Simulation summary

We ran LAK on r2SCAN geometries on a Zn atom (bonded to 4 O; to 5 O without the defect; 3.87 Å from the defect) at an O vacancy holding one H (charge -1; as H on metal; the missing O was bonded to 4 Zn; nearest metals Zn at 1.7 Å, Zn at 1.8 Å, Zn at 2.3 Å, Zn at 3.2 Å and Zn at 3.4 Å) in amorphous In-Zn mixed oxide with a molar In-to-Zn ratio of 1:2 (remark: such values missed their lab check; a learned potential made the glass; it may ionize in a larger cell; metals trap two of the electrons, and in HSE06 such forms are almost never as stable as charge +1; includes a lasting rearrangement of the glass; the sign means little, as η is near 1) and found that its electric quadrupole interaction constant C_Q(⁶⁷Zn) is 10.7 MHz.
We ran LAK on r2SCAN geometries on a Zn atom (bonded to 4 O; 3.90 Å from the defect) at interstitial H (charge -1; as H on metal; nearest metals Zn at 1.6 Å, Zn at 1.7 Å, Zn at 2.4 Å, Zn at 2.4 Å and Zn at 3.0 Å) in amorphous Ga-Zn mixed oxide with a molar Ga-to-Zn ratio of 1:5 (remark: such values missed their lab check; a learned potential made the glass; usually not the lowest form at this charge) and found that its electric quadrupole interaction constant C_Q(⁶⁷Zn) is -19.0 MHz.
When a Zn atom (bonded to 4 O; 3.71 Å from the defect) at interstitial H (charge -1; as a hydroxyl; nearest metals Zn at 2.5 Å, Zn at 2.5 Å, Zn at 2.6 Å, Zn at 2.7 Å and In at 2.9 Å) in amorphous In-Zn mixed oxide with a molar In-to-Zn ratio of 1:5 is calculated with r²SCAN (remark: such values missed their lab check; a learned potential made the glass; it may ionize in a larger cell; metals trap two of the electrons, and in HSE06 such forms are almost never as stable as charge +1; includes a lasting rearrangement of the glass), the electric quadrupole interaction constant C_Q(⁶⁷Zn) is 14.9 MHz and the electric field gradient asymmetry parameter is 0.70.